## HCdOCl [P63mc]
PBE results
remark: doubtful
harmonic mean of the directional hole effective masses: 1.652 m0

## Ge2STe [Cm]
PBE results
remark: doubtful
harmonic mean of the directional hole effective masses: 0.069 m0

## Sc2AlGaN4 [P2/m], 2 + 2 superlattice
PBE results
harmonic mean of the directional hole effective masses: 0.419 m0

## zinc-blende AlN
PBEsol+D3(BJ) results
harmonic mean of the directional hole effective masses: 0.699 m0